DFT results

Compound	Symmetry	System	Functional	Remark	Result
Li₅AgSe₄	C2/m	-	TM	-	reflectance at 589 nm 18.06 %; refractive index at 589 nm 1.428; extinction coefficient at 589 nm 1.037; refractive index at 193 nm 2.066; extinction coefficient at 193 nm 1.425
Zr₃Fe₂Cu	P4/mmm	-	GGA-PBEsol	without LO-TO splitting	highest zone-center phonon frequency 230 cm⁻¹
C₃H₆N₈	P1̄	external pressure of 3 GPa	DFT-LDA	-	calculated smallest direct gap 3.933 eV
Ba₃SrRh₂O₉	P3̄m1	external pressure of 1.5 GPa	GGA-PBEsol	-	volume 15.0 Å³ per atom
Mg₂Pb₃Se₄Te	Imm2	-	MACE-MPA-0 (machine-learned potential)	-	volume 36.2 Å³ per atom
NiCoGe	I4mm	-	GGA-PBEsol	doubtful	lattice constant c 8.402 Å
Mg3HgAu2	P4/mmm	-	PET-OMat-S (machine-learned potential)	-	formation energy -0.48 eV per atom
SiBr₃	R3̄	at the lattice parameters of SiI₃	PBEsol+D3	-	calculated smallest direct gap 3.852 eV
Ni₄BiSn₂Sb	I4/mmm	-	DFT-LDA	-	density of states within about 0.2 eV of the Fermi level 0.660 states/eV per atom
wurtzite SnC	P63mc	-	PET-MAD-S 1.6 (machine-learned potential)	-	formation energy 0.73 eV per atom
ZrTeS₄	P2/m	-	PET-OMAD-S+D3(BJ) (machine-learned potential)	-	formation energy -0.88 eV per atom
CoNi₅O₈	F4̄3m	-	mBEEF	doubtful: it includes the strain energy of another functional's geometry	formation energy -1.09 eV per atom